{"compound": "TaNb3", "space_group": "Fm-3m", "method": "DFT-r2SCAN", "DOS within ~0.4 eV of EF [states/eV per atom]": 1.338, "enthalpy of mixing ΔH_mix with respect to pure Im-3m niobium and Im-3m tantalum [meV atom⁻¹]": 4.797}
{"compound": "Al3Cu", "space_group": "P4/mmm", "system": "Cd-on-Al substitution (next to 12 Al), 1 in 24", "method": "DFT-r2SCAN", "DOS within ~0.4 eV of EF [states/eV per atom]": 0.328}
{"compound": "L11 PtCu", "space_group": "R-3m", "system": "neutral Cu-on-Pt antisite, 32-atom cell", "method": "DFT-PBEsol", "DOS within ~0.4 eV of EF [states/eV per atom]": 0.502}
{"compound": "rock-salt AlAs", "system": "Se-on-As substitution, 1 in 27", "method": "DFT-r2SCAN", "remark": "doubtful", "DOS within ~0.4 eV of EF [states/eV per atom]": 0.262}
{"compound": "C6Ta5V", "space_group": "C2/m", "method": "DFT (LDA)", "DOS within ~0.4 eV of EF [states/eV per atom]": 0.344}
{"compound": "MoN2Ti", "space_group": "P-6", "system": "Hf-on-Ti substitution (site 1 of 3), 16.7% Hf", "method": "DFT-r2SCAN", "DOS within ~0.4 eV of EF [states/eV per atom]": 0.170}
{"compound": "C2NbSi", "space_group": "R3m", "system": "neutral Nb monovacancy, 28-atom cell", "method": "AM05", "remark": "doubtful", "DOS within ~0.4 eV of EF [states/eV per atom]": 0.274}
{"compound": "Cr2FeO4", "space_group": "Fd-3m", "system": "neutral Li in an interstitial position, 28-atom cell", "method": "DFT-PBEsol", "DOS within ~0.4 eV of EF [states/eV per atom]": 0.256, "spin polarization near EF [%]": 80.94, "net μ_spin per cell [μ_B]": 8.999, "maximum local spin moment [μ_B]": 2.930}
{"compound": "As2BaMn2", "space_group": "I4/mmm", "method": "DFT-PBEsol", "remark": "doubtful: the average over energy may be far from the value at the Fermi level itself, and can even change the other way", "DOS within ~0.4 eV of EF [states/eV per atom]": 0.404}
{"compound": "Ba2Cu3LaO6", "space_group": "P4/mmm", "system": "Rb-on-Ba substitution, 1 in 4", "method": "vdW-DF2", "remark": "doubtful", "DOS within ~0.4 eV of EF [states/eV per atom]": 0.409}
{"compound": "MoNbS4", "space_group": "P-3m1", "method": "DFT (LDA)", "remark": "doubtful", "DOS within ~0.4 eV of EF [states/eV per atom]": 0.353}
{"compound": "Ni3PdRu4Si4", "space_group": "Pm", "system": "neutral Ru monovacancy (site 1 of 4), 24-atom cell", "method": "DFT-PBEsol", "DOS within ~0.4 eV of EF [states/eV per atom]": 0.701}
{"compound": "BaNbO6SrTi", "space_group": "Pmmm", "method": "DFT-PBE", "DOS within ~0.4 eV of EF [states/eV per atom]": 0.222, "enthalpy of mixing ΔH_mix from the P4/mmm end members Sr2TiNbO6 and Ba2TiNbO6 [meV atom⁻¹]": 2.659}
{"compound": "HfTaSe3Te", "space_group": "Pm", "method": "DFT-PBE", "DOS within ~0.4 eV of EF [states/eV per atom]": 0.416}
{"compound": "N3Nb2Ta", "space_group": "P-62m", "system": "neutral Nb antisite on the Ta site, 36-atom cell", "method": "revTPSS", "DOS within ~0.4 eV of EF [states/eV per atom]": 0.095}
{"compound": "Al2CoRu", "space_group": "I4/mmm", "system": "Pt-on-Ru substitution, 12.5% Pt", "method": "PW91", "remark": "doubtful", "DOS within ~0.4 eV of EF [states/eV per atom]": 0.400}